Task: estimate the r2SCAN result for the Cu₂ZrIn (111) surface in Fm3̄m, No. 225 (a half layer of In termination above Cu).
Answer: vertical relaxation of surface indium (negative towards the centre of the slab) -0.19 Å

Task: estimate the r2SCAN+rVV10 result for the Ba₂Ni₂Rh (0001) surface in R3̄m, No. 166 (Ba termination above Ni).
Answer: vertical relaxation of surface barium (negative towards the centre of the slab) -0.03 Å

Task: estimate the r2SCAN+rVV10 with HSE06 band edges result for the V_{Mg} defect in MgGa₂Se₂S₂ in R3̄m, No. 166.
Answer: emission FWHM at 300 K for electron capture in charge state -1 0.34 eV

Q: What does r2SCAN give for an isolated Ga impurity in W₂C in Pbcn, No. 60 (remark: it replaces W; with a chemical potential of 0.0 eV for the replaced atom)?
A: The solution energy relative to the elemental solute is 1.88 eV.

Q: What does r2SCAN+rVV10 give for a disordered solid solution of Hf₀.₃₇Zr₀.₆₃Se₂ in P3̄m1, No. 164?
A: The mixing enthalpy ΔH_mix is 0.4 meV/atom, the symmetric Margules parameter W is 0.005 eV per shared site, the density is 6.12 g/cm^3 and the (V − V_Vegard)/V_Vegard is 0.0 %.

Task: estimate the r2SCAN result for the (110) surface of VMn in Pm-3m (ending in VMn over VMn).
Answer: direction-averaged surface stress (tensile positive) -0.1 N/m

Task: estimate the r2SCAN result for the SrMgAu₂Ga₂ (101̄1) surface in P3̄m1, No. 164 (a half layer of Mg termination above Au).
Answer: vertical relaxation of surface magnesium (negative towards the centre of the slab) -0.18 Å

Task: estimate the r2SCAN result for the ScFeB₄ (100) surface in Pbam, No. 55 (B (out of ScFeB) termination above B, ScFe (out of ScFeB) and B).
Answer: electron work function 4.72 eV

Q: What does HSE06 give for the Sb_{Sn} defect in TiSn₃O₈ in Immm, No. 71 (2b position, fractional coordinates 0, 0.5, 0.5) (remark: further charges may be stable)?
A: The ZPL (h⁺ capture at q = 0) is 3.08 eV, the reorganisation energy λ for hole capture by a centre of charge 0 is 0.87 eV, the average phonon energy ⟨ħω⟩ for hole trapping at a defect of charge 0 is 78 meV, the lower bound to the Huang-Rhys S factor for hole capture at a centre in charge state 0 is 11.1, the classical barrier for nonradiative hole capture in charge state 0 is 1.41 eV and the emission peak energy for radiative hole capture in charge state 0 is 2.21 eV.

Q: What does HSE06 give for the K_{Ba} defect in Ba₃Nb₂O₂(PO₄)₄ in P1̄, No. 2 (Wyckoff site 2i, x = 0.51, y = 0.77, z = 0.41) (remark: further charges may be stable)?
A: The transition level ε(1-/0) measured from the VBM is 0.75 eV and the transition level ε(1-/0) measured down from the CBM is 4.15 eV.

Task: estimate the r2SCAN with HSE06 band edges result for the Sr_{Sc} defect in double perovskite Sr₂ScSbO₆ in P2₁/c, No. 14 (remark: further charges may be stable).
Answer: 0–0 transition energy for electron capture starting from charge state 0 4.48 eV, lattice relaxation energy for electron capture by the 0 charge state 1.44 eV, avg. phonon energy (e⁻ capture at q = 0) 57 meV, S (Huang–Rhys, lower bound) for e⁻ capture at q = 0 25.2, classical ΔE_b for nonradiative electron capture at charge 0 1.61 eV and PL peak position for radiative electron capture by the 0 charge state 3.04 eV

Q: What does r2SCAN give for the (110) surface of scheelite-type BaWO4 in I41/a (ending in O over O)?
A: The occupied surface-state energy relative to the VBM is 0.58 eV and the direction-averaged surface stress (tensile positive) is 0.7 N/m.